Computed values

According to r2SCAN, T′-phase CuLa2O4 has a lowest optical-branch frequency at the BZ center (negative for an imaginary mode) of 124.8 1/cm.